{"compound": "EuIrP", "space_group": "No. 198", "method": "r²SCAN", "theoretical density [g/cm3]": 10.20, "cohesive energy (E_coh) [eV per atom]": 5.45, "density of states at the Fermi level [per eV per atom]": 0.80}